At the DFT-r2SCAN level, K3BiF6 (Fm-3m, #225) shows a ρ_calc of 3.47 g/cm3, a decomposition energy (negative if stable) of 113 meV/atom and a cohesive energy of 3.76 eV per atom.
At the DFT-r2SCAN level, antiperovskite Lu3InN shows a ρ_calc of 10.75 g/cm3, a decomposition energy (negative if stable) of -67 meV/atom, a cohesive energy of 5.18 eV per atom and a Fermi-level density of states of 0.37 per eV per atom.
According to r2SCAN+rVV10, Sr2SbI (R-3m, #166) has a ρ_calc of 4.48 g/cm3, a decomposition energy (negative if stable) of 9 meV/atom and a cohesive energy of 3.61 eV per atom.
According to DFT-PBEsol, A15 Mo3Pt has a ρ_calc of 13.17 g/cm3 and a Fermi-level density of states of 0.95 per eV per atom.
According to r2SCAN+rVV10, LuInSe2 (R-3m, #166) has a ρ_calc of 6.87 g/cm3, a decomposition energy (negative if stable) of 36 meV/atom and a cohesive energy of 4.58 eV per atom.
At the DFT-r2SCAN level, inverse perovskite Ce3SnN shows a ρ_calc of 7.49 g/cm3, a decomposition energy (negative if stable) of -36 meV/atom, a cohesive energy of 5.11 eV per atom and a Fermi-level density of states of 1.15 per eV per atom.
According to r2SCAN+rVV10, trirutile-type Li2GeF6 has a ρ_calc of 3.73 g/cm3, a decomposition energy (negative if stable) of -78 meV/atom and a cohesive energy of 4.41 eV per atom.